Calculated properties

| Formula | Symmetry | Case | Functional | Result |
|---|---|---|---|---|
| Rb3NaRuBr6 | R-3c | - | r2SCAN+rVV10 | density 4.19 g/cm³; energy above competing phases 48 meV/atom; cohesive energy 3.22 eV/atom |
| ordered Mg0.75Zn0.25In2S4 | P2/m | - | r2SCAN+rVV10 | net magnetic moment 0.0 μB/atom |
| Ta3Ir2PtAl2Sb | I-4m2 | - | r2SCANh | volume 19 Å³/atom |
| Mg13AlTe7Se7 | R3 | - | HSEsol | volume 29 Å³/atom |
| Hf7SnO15 | P2_1 | - | HSE | computed band gap 2.7 eV |
| ZnGa2SnN4 | Pc | - | HSEsol | volume 12 Å³/atom |
| Hf9N8Te8 | R-3m | - | r2SCAN, from the Fermi surface | mean plasma frequency 3.09 eV |
| Cs2LiSiSe | P-42m | - | r2SCAN+rVV10 | volume 33 Å³/atom |
| Si3S5 | P-1 | - | r2SCAN+rVV10 | density 2.03 g/cm³; energy above competing phases 166 meV/atom; cohesive energy 4.27 eV/atom |
| ordered GaSb0.5As0.5 | I-42d | - | G0W0@r2SCAN (with r2SCAN's spin-orbit coupling added) | computed least direct gap by G0W0 with spin-orbit coupling 0.93 eV; computed excess of the least direct gap over the band gap by G0W0 with spin-orbit coupling 0.00 eV |
| Ca2Rh2Al | Immm | - | r²SCAN | elongation of the equilibrium shape 1.04; flatness of the equilibrium shape 1.28; share of the equilibrium shape on its main form of face 31 %; mean surface energy of the equilibrium shape 1.09 J/m²; formation energy of a 5 nm particle -0.493 eV per atom; sphericity of the equilibrium shape 0.94 |
| HfMnAs2 | P-3m1 | (01-12) slab | r²SCAN | surface energy 1.0 J/m2 |
| Cs2HfS3 | Cmcm | - | r2SCAN+rVV10 | net magnetic moment 0.0 μB/atom |
| YHf2Ir2 | I4/mmm | (102) slab | r²SCAN | work function 3.2 eV |
| AgCuSc2O4 | R-3m | (10-14) surface | r2SCAN+rVV10 | surface energy 1.0 J/m2 |
| RaGeSi5N8 | Pmn21 | B on Si's site | the study of a defect (r2SCAN, against HSE06's band edges, with one trapped carrier's self-interaction removed) | dopant's formation energy in mid-gap 1.26 eV |
| YCuSeS | P3m1 | - | r²SCAN | electronic permittivity by r2SCAN 8.10 |
| ScTi8N11 | C2/m | He_i | r²SCAN | binding energy of one added He atom -0.93 eV; volume that one added He atom takes up 2.1 Å³; change of the cell's net moment with one He atom added 0.00 μB |
| MgNiZrTi3O10 | P-1 | - | HSE | largest atomic moment 1.70 μB; magnetisation 0.00 T; lead of parallel spins over the best other order -1 meV per magnetic atom |
| CuAlSi2N4 | I-4 | - | r2SCAN+rVV10 | volume 10 Å³/atom |
| ZnSiS3 | C2/m | - | HSE | computed band gap 3.8 eV |
| La5B4N9 | Pbcm | - | r²SCAN | net magnetic moment 0.0 μB/atom |
| Ba2NdFeO6 | Fm-3m | ion: H, by: interstitial, directions: 3 | r2SCAN+U (on a learned potential's structures, which DFT didn't relax again where its forces were small, with any size correction from that potential's own relaxations) | migration barrier for interstitial H in all three directions 0.8 eV |
| RuW2Se4 | P-1 | - | r2SCAN+rVV10 | density 8.79 g/cm³; energy above competing phases -3 meV/atom; cohesive energy 5.43 eV/atom |